## Si2CGe in P3m1, no. 156, neutral antisite Si on the C sublattice (site 2 of 2), periodic cell with 32 atoms
PBE results
remark: doubtful
density of states N(E) averaged over approximately E_F ± 0.4 eV: 0.144 states/eV per atom

## ordered Sn0.25Si1.25Ge0.5C in Pm, no. 6
r²SCAN results
density of states N(E) averaged over approximately E_F ± 0.4 eV: 0.180 states/eV per atom
enthalpy of mixing ΔH_mix from the Pm end members SnSi5Ge6 and SnSi5C6: 397.0 meV atom⁻¹

## Sc4Ir7Si6 in Im-3m, no. 229
PBEsol results
density of states N(E) averaged over approximately E_F ± 0.4 eV: 0.444 states/eV per atom

## Co2Pd2N in P4/mmm
PBE results
density of states N(E) averaged over approximately E_F ± 0.4 eV: 1.219 states/eV per atom
spin polarisation in the vicinity of the Fermi level: -54.12 %
maximum local spin moment: 1.612 Bohr magnetons

## CdSn5O6 in Pmm2, N substituting for O (site 1 of 4), 1 in 12
LDA results
density of states N(E) averaged over approximately E_F ± 0.4 eV: 0.123 states/eV per atom

## Nb2W2CN3 in Pm
PBE results
density of states N(E) averaged over approximately E_F ± 0.4 eV: 0.223 states/eV per atom

## HfTaMoSi6 in P2, no. 3, W incorporated on the Ta sublattice, substitution level 1/4
PBEsol results
density of states N(E) averaged over approximately E_F ± 0.4 eV: 0.285 states/eV per atom

## antiperovskite Ti3AlC, neutral interstitial O, periodic cell with 40 atoms
r²SCAN results
density of states N(E) averaged over approximately E_F ± 0.4 eV: 0.605 states/eV per atom

## TaWTe4 in P-6m2
rev-vdW-DF2 results
remark: doubtful: the average over energy may be far from the value at the Fermi level itself, and can even change the other way
density of states N(E) averaged over approximately E_F ± 0.4 eV: 0.438 states/eV per atom

## ordered Ti2In0.5Al0.5C in P-6m2, no. 187, neutral antisite Ti on the In sublattice, 32-atom simulation cell, -1.5% equibiaxial strain parallel to (0001)
LDA results
density of states N(E) averaged over approximately E_F ± 0.4 eV: 0.569 states/eV per atom

## Hf6CoNi3Si6 in Cm, no. 8
r²SCAN+rVV10 results
density of states N(E) averaged over approximately E_F ± 0.4 eV: 0.494 states/eV per atom
enthalpy of mixing ΔH_mix from the Cmcm end members Hf3Co2Si3 and Hf3Ni2Si3: 1.844 meV atom⁻¹

## CSi3 in R3m, no. 160, neutral Si vacancy defect (next to 4 Si), periodic cell with 28 atoms
GFN1-xTB (tight binding) results
remark: doubtful: it relaxed to a cell whose proportions differ from the given one's by over 8%
density of states N(E) averaged over approximately E_F ± 0.4 eV: 0.114 states/eV per atom

## NbW3Te8 in Pm, no. 6, Sn incorporated on the Nb sublattice, substitution level 1/4
LDA results
density of states N(E) averaged over approximately E_F ± 0.4 eV: 0.381 states/eV per atom

## ordered Ta0.5Nb0.5N in P-6m2, no. 187, neutral antisite Ta on the Nb sublattice, periodic cell with 36 atoms
PBEsol results
density of states N(E) averaged over approximately E_F ± 0.4 eV: 0.087 states/eV per atom

## Ba2FeNbO6 in P4/mmm, La substituting for Ba, 12.5% La
WC results
remark: not the ground state
density of states N(E) averaged over approximately E_F ± 0.4 eV: 0.228 states/eV per atom
spin polarisation in the vicinity of the Fermi level: -43.18 %
net spin magnetisation per cell: 16.24 Bohr magnetons
maximum local spin moment: 3.439 Bohr magnetons

## ordered Ta0.5Nb0.5C in Pmma, no. 51, Sn incorporated on the Nb sublattice, substitution level 1/8
PBEsol results
density of states N(E) averaged over approximately E_F ± 0.4 eV: 0.382 states/eV per atom

## PtPdSi2 in Pmc2_1, no. 26, As incorporated on the Si sublattice (next to 4 Pd, 2 Pt and 2 Si), 12.5% As-doped, at a (010) biaxial strain of +2.4% (ordered structure's axes)
PBE results
density of states N(E) averaged over approximately E_F ± 0.4 eV: 0.314 states/eV per atom

## C54 TiSi2 in Fddd
PBE results
density of states N(E) averaged over approximately E_F ± 0.4 eV: 0.360 states/eV per atom

## zirconium sulfocarbide MAX phase
rev-vdW-DF2 results
density of states N(E) averaged over approximately E_F ± 0.4 eV: 0.228 states/eV per atom

## ordered Ta0.75Nb0.25S2 in P-3m1, no. 164
rVV10 results
density of states N(E) averaged over approximately E_F ± 0.4 eV: 0.506 states/eV per atom

## Zr2AlC MAX phase in P6_3/mmc, no. 194, B incorporated on the C sublattice, substitution level 1/8
TPSS results
density of states N(E) averaged over approximately E_F ± 0.4 eV: 0.430 states/eV per atom

## ordered In0.5Al0.5MnGe in P4mm, no. 99
MS2 results
density of states N(E) averaged over approximately E_F ± 0.4 eV: 0.303 states/eV per atom
spin polarisation in the vicinity of the Fermi level: 1.96 %
maximum local spin moment: 1.978 Bohr magnetons

## ordered Zr0.4Ti0.6N in I4/mmm, no. 139
WC results
density of states N(E) averaged over approximately E_F ± 0.4 eV: 0.404 states/eV per atom

## Heusler MnNi2Sb, Ge incorporated on the Sb sublattice, substitution level 1/8
PBEsol results
density of states N(E) averaged over approximately E_F ± 0.4 eV: 0.586 states/eV per atom
spin polarisation in the vicinity of the Fermi level: -10.87 %
net spin magnetisation per cell: 30.79 Bohr magnetons
maximum local spin moment: 3.457 Bohr magnetons

## AlIn2Ga3Sb6 in C222, no. 21
LDA results
density of states N(E) averaged over approximately E_F ± 0.4 eV: 0.399 states/eV per atom

## SrCuSb in P6_3/mmc, no. 194, neutral Sb vacancy defect, periodic cell with 24 atoms
LDA results
density of states N(E) averaged over approximately E_F ± 0.4 eV: 0.296 states/eV per atom

## Al3V3C4O4 in Pm, no. 6, F incorporated on the O sublattice (next to 3 V), x_F = 25%
PBE results
density of states N(E) averaged over approximately E_F ± 0.4 eV: 0.309 states/eV per atom
spin polarisation in the vicinity of the Fermi level: 59.21 %
net spin magnetisation per cell: 3.17 Bohr magnetons
maximum local spin moment: 1.313 Bohr magnetons

## In2GaP2Bi in P3m1, no. 156
r²SCAN results
density of states N(E) averaged over approximately E_F ± 0.4 eV: 0.038 states/eV per atom

## WCu5 in P6_322, no. 182
r²SCAN results
density of states N(E) averaged over approximately E_F ± 0.4 eV: 0.636 states/eV per atom

## PtAuSn2 in P-3m1, Al substituting for Sn, 1 in 18
PBE results
density of states N(E) averaged over approximately E_F ± 0.4 eV: 0.417 states/eV per atom

## palladium diselenide in Pa-3, no. 205
LDA results
density of states N(E) averaged over approximately E_F ± 0.4 eV: 0.550 states/eV per atom

## niobium disulphide, neutral antisite Nb on the S sublattice in a sheet, periodic cell with 36 atoms
GFN1-xTB (tight binding) results
density of states N(E) averaged over approximately E_F ± 0.4 eV: 0.985 states/eV per atom